Calculated properties

| compound | symmetry | case | functional | remark | result |
|---|---|---|---|---|---|
| amorphous Al3Hf | - | melt-quenched | r2SCAN on PBEsol geometries | a learned potential made the glass | estimated proportion of the projected density of states (PDOS) at E_F due to Al 26 %; estimated proportion of the projected density of states (PDOS) at E_F due to Hf 74 % |
| cubic NiSi2 | Fm-3m, no. 225 | O atoms randomly occupying interstitial sites, c = 12.1/100 per lattice site | r2SCAN on PBEsol geometries | many defects may have changed form on relaxing; not fully relaxed | approx. Ni share of PDOS(E_F) 65 %; approx. Si share of PDOS(E_F) 31 %; approx. O share of PDOS(E_F) 4 % |
| cubic TiC | Fm-3m, no. 225 | randomly distributed substitutional Cl on C sites, 12% of C sites, equivalent to 5.8 per 100 total lattice sites | r2SCAN on PBEsol geometries | - | approx. Ti share of PDOS(E_F) 87 %; approx. C share of PDOS(E_F) 12 %; approx. Cl share of PDOS(E_F) 2 % |
| cubic IrAl | Pm-3m, no. 221 | randomly distributed Ir vacancies, 24% of Ir sites, equivalent to 11.8 per 100 total lattice sites | r2SCAN on PBEsol geometries | - | approx. Ir share of PDOS(E_F) 89 %; approx. Al share of PDOS(E_F) 11 % |
| cubic Ir | Fm-3m, no. 225 | B atoms randomly occupying interstitial sites, c = 12.0/100 per lattice site | r2SCAN on PBEsol geometries | - | approx. Ir share of PDOS(E_F) 100 %; approx. B share of PDOS(E_F) 0.0 % |
| NiAl | Pm-3m | antisite disorder, long-range order parameter 0.91, where 1 is ordered and 0 random | r2SCAN on PBEsol geometries | - | approx. Ni share of PDOS(E_F) 92 %; approx. Al share of PDOS(E_F) 8 % |
| cubic TaC | Fm-3m, no. 225 | randomly distributed substitutional H on C sites, 12% of C sites, equivalent to 5.8 per 100 total lattice sites | r2SCAN on PBEsol geometries | - | approx. Ta share of PDOS(E_F) 86 %; approx. C share of PDOS(E_F) 14 %; approx. H share of PDOS(E_F) 0.0 % |
| cubic TaN | Fm-3m, no. 225 | randomly distributed substitutional O on N sites, 24% of N sites, equivalent to 12.0 per 100 total lattice sites | r2SCAN on PBEsol geometries | the perfect host distorts too; the lattice partly rebuilt itself on relaxing; a cell changed shape, which a film might not allow | approx. Ta share of PDOS(E_F) 88 %; approx. N share of PDOS(E_F) 10 %; approx. O share of PDOS(E_F) 3 % |